Mg impurity at the Σ9 (114)[1-10] symmetric tilt grain boundary in face-centered cubic Rh, one solute atom per 1.23 nm²
functional: r2SCAN
remark: not checked against measurements; the host has moments that may be an artifact; the fracture surfaces are metastable
free-surface segregation energy from a substitutional site in bulk Rh (negative if bound) (solute left where the cleavage finds it): -0.44 eV